Simulation summary

Calculations on SiH2I2* → SiH2I* + I* on the Si-terminated NiSi2(111) surface with optB88-vdW//rev-vdW-DF2 (remark: the same calculation in rev-vdW-DF2 missed its lab check) yield an intrinsic activation energy of the surface step, from the adsorbed reactant of 0.26 eV and an E_a,app (from the gas-phase reactant) of -0.39 eV.
With HSE06-D3(BJ)//r2SCAN+rVV10, we obtain for MoOCl4 adsorbed on a full inhibitor layer of aniline (bound by aniline + OH* → C6H6N* + H2O; 4.5 per nm²) on amorphous Al2O3 film surface with an areal OH density of 7.2/nm² (1.11 nm² supercell) (remark: not checked against measurements; its electronic state is in doubt; one patch of a glass that a learned potential made; the adsorbed precursor is ionized, so this holds only at about one per cell; the slab has a lower form) a ΔE_ads for the molecularly adsorbed state (negative = stable) of -0.74 eV.
Calculations on *SiClI3 → *SiI3 + *Cl on the Co/Si-terminated CoSi(100) facet with harmonic transition-state theory on r2SCAN+rVV10//rev-vdW-DF2 (remark: the same calculation in rev-vdW-DF2 missed its lab check on barriers; the slab's lower magnetic state isn't used) yield a log10 of the reverse rate coefficient in s⁻¹ per surface site at 300 °C, for unit coverages of the reacting species of 0.0 and a log10 of the reaction probability per gas-surface collision at 300 °C of 0.0.
With CCSD(T)//ωB97X-D3(BJ), we obtain for the polar dissociation of an isolated PHF2 molecule to PHF⁺ and F⁻ by electron impact (remark: not checked against measurements) a thermochemical threshold at 0 K of 11.18 eV.
With DFT-r2SCAN, we obtain for wurtzite AlN with Mg on 16.7% of the cation sites and Hf on 16.7% of the cation sites ((0001) film at +1% biaxial strain, one quasi-random Al32Mg8Hf8N48 cell, single domain) (remark: not checked against measurements) a piezoelectric tensor component e33 of 2.62 C/m², a piezoelectric tensor component e31 of -0.62 C/m², a piezoelectric tensor component e15 of -0.20 C/m² and an e31,f piezoelectric coefficient of a substrate-clamped film of -2.12 C/m².
With rev-vdW-DF2//r2SCAN+rVV10, we obtain for a rearranged hexagonal La2O3(0001) surface, hydroxylated with OH groups, with 5.0 Br/nm² substituted one-for-one for OH (1.20 nm² surface cell) (remark: a rebuilt layer, which a real surface needn't reach) a shift of the vacuum level from the unmodified surface, relative to the potential deep in the slab of 2.56 eV.
Calculations on one H2O molecule in amorphous Si40O40N18C10H14 cell representing SiOCN with 11 at.% H (closest guest–host pair H···O at 1.40 Å, in one cell's bottleneck, bounded by a ring of 7 Si, 2 N and 5 O and centred 1.33 Å from the nearest atom of the glass without the guest) with transition-state theory on r2SCAN+rVV10 (remark: not checked against measurements; the glass is a bond-switching model; for the intact gas, which may also react with the glass; uncertain by an order of magnitude or more; a real film may be far more permeable) yield a log10 permeability coefficient (mol m⁻¹ s⁻¹ Pa⁻¹) for that cell at 200 °C, dilute gas of -24.0 and a log10 permeability coefficient (mol m⁻¹ s⁻¹ Pa⁻¹) for that cell at 400 °C, dilute gas of -21.8.
With r2SCAN on r2SCAN+rVV10 geometries, we obtain for the reaction Si-F + NH3 → Si-NH2 + HF of one molecule with one Si-F bond in fluorinated silicate glass (SiOF) containing 7 at.% F (Si36F8O68 cell) (at the bond giving the lowest saddle point located) (remark: barely checked against measurements; the glass is a bond-switching model; probably about 0.2 eV too low, to judge by coupled cluster on molecules) an activation energy E_a from the lowest-energy pre-reaction state at the bond of 0.69 eV.